{"formula": "Al3S4", "sg": "P-43m", "xc": "MACE-MPA-0 (machine-learned potential)", "bulk modulus B0 [GPa]": 58}
{"formula": "CsNaMgCdBi₂", "sg": "Pmm2, no. 25", "xc": "DFT (r2SCAN)", "volume per atom [Å^3/atom]": 36.5}
{"formula": "Yb₃Ag₂HgGe₃", "sg": "Imm2, no. 44", "xc": "DFT-PBEsol", "formation energy per atom [eV/atom]": -0.57}
{"formula": "MnNiSb2", "sg": "P-3m1", "xc": "HSE12", "remark": "not the ground state", "computed energy band gap [eV]": 0.00}